Task: estimate the r²SCAN on HSE06 geometries result for chromium incorporated on the titanium sublattice in anatase titania (charge +1, spin 1/2, about Cs symmetry).
Answer: total net spin on chromium atoms 1.10 electrons, total net spin on oxygen atoms -0.14 electrons and total net spin on titanium atoms 0.04 electrons

Task: estimate the LAK on r²SCAN geometries result for an O atom (bonded to 1 In and 2 Ga; 2.22 Å from the defect) at interstitial H (charge +1; as a hydroxyl; nearest metals Ga at 2.4 Å, Ga at 2.6 Å, In at 2.8 Å, In at 3.1 Å and Zn at 3.3 Å) in amorphous InGaZnO4 with a low mass density of 5.24 g cm⁻³ (remark: such values missed their lab check; a learned potential made the glass; includes a lasting rearrangement of the glass).
Answer: NQCC C_Q for ¹⁷O 3.96 MHz

Q: What does DD-r²SCAN give for titanium incorporated on the zinc sublattice in zinc-blende ZnS (net spin 0 μB at charge +2 and 1 μB at charge +1)?
A: The ΔQ (+2/+1) is 2.00 amu^½ Å and the largest atom displacement on changing charge state, +2/+1 is 0.09 Å.

Q: What does r²SCAN ΔSCF on r²SCAN+rVV10 geometries give for an F atom (in F4W; bonded to W, and to Zr of the surface; F-W 1.99 Å, F-surface Zr 2.26 Å) of the adsorbed product of the step WF5* → WF4* + F* (earlier: WF6 dissociates at its bond to F) on clean monoclinic ZrO2(-111) surface (coverage 0.75 per nm²) (remark: its lab check passed, but had no case like this; the product may have lower forms)?
A: The F 1s BE (vs. E_vac of the adsorbate-free surface, one-point calibration to experiment) is 690.74 eV.

Q: What does DD-PBE0 on HSE06 geometries give for the sulfur–fluorine complex (S_O–F_i) in low quartz (silicon dioxide) (charge 0, spin 1/2, about C1 symmetry, nucleus: O with 2 Si at 1.60 to 1.61 Å, 2.65 Å from the atom with the most spin)?
A: The isotropic hyperfine interaction with the oxygen-17 nucleus is -48.8 MHz, the ¹⁷O dipolar hyperfine coupling T (A∥ = a_iso + 2T) is -8.18 MHz, the ¹⁷O quadrupole coupling constant is -5.69 MHz and the net unpaired spin inside the atomic Voronoi polyhedron is 0.056 electrons.

Task: estimate the PBEsol on r²SCAN+rVV10 geometries result for Pb-alloyed SrTiO3 perovskite with 6 Pb on the Sr sublattice per 8 formula units (one quasi-random cell, stress-free, space group P4mm, pseudocubic axes a ≤ b ≤ c) (remark: this method missed its lab check).
Answer: ion-clamped dielectric constant in the a direction 7.09, ε_∞ along b 7.09 and ε_∞ (E ∥ c) 6.50

Q: What does optB88-vdW//rev-vdW-DF2 give for the surface step Rh(acac)(CO)2* → Rh(acac)(CO)* + CO* on Zn-precovered Rh(111) (15.9 Zn/nm²) (1.57 nm² cell, acac: acetylacetonate) (remark: the same calculation in rev-vdW-DF2 missed its lab check on clean surfaces' barriers; it binds differently on the clean surface)?
A: The ΔE_TS relative to the clean surface (gas-phase reference for both) is 2.74 eV.

Task: estimate the HSE06-D3(BJ)//r²SCAN+rVV10 result for the reaction Ga(HCOO)* + F* + HCOOH(g) → Ga(HCOO)2* + HF(g) at the added Ga atom (originally bonded to 6 F) on GaF3 (01-12) with one GaF3 unit added (2.01 nm² cell) (remark: not checked against measurements; a state may be metastable).
Answer: ligand-uptake reaction energy -0.60 eV